DFT results

Q: What does r²SCAN+rVV10 give for RuAl(110) on B-ended ReB2(0001) (rhenium diboride structure)?
A: The W_sep is 3.68 J/m2, the work of adhesion (lesser of the work of separation and twice the metal surface energy) is 3.68 J/m2, the wetting angle θ is 69 degrees and the film–substrate separation is 1.63 angstrom.

Q: What does r²SCAN+rVV10 give for K2Se(110) [Fm-3m] on top of Ba2ZnBi2(011) [Ibam]?
A: The W_sep is 0.51 J/m2, the shortest distance across the interface is 2.50 angstrom and the interfacial dipole is -1.41 eV.